Calculated properties

Q: What does rev-vdW-DF2//r2SCAN+rVV10 give for the removal of one surface atom as Au(g) on Au(100) surface carrying 5.9 adsorbed fluorine atoms per nm², with no termination before adsorption (1.34 nm² cell) (remark: not checked against measurements; an upper bound)?
A: The energy of removal at the most favourable site found, using surface ligands where any are needed is 3.59 eV.

Q: What does RPBE//rev-vdW-DF2 give for the dissociation of adsorbed HCOOH into adsorbed COOH and H on CO-precovered Ru(0001) (5.9 CO per nm²) (1.02 nm² cell) (remark: the barrier may be too high, as the path starts above the reactants' lowest state)?
A: The E$_a$,rev (from separately adsorbed products) is 1.01 eV and the transition-state energy relative to that on the clean surface, both referenced to the gas phase is 0.40 eV.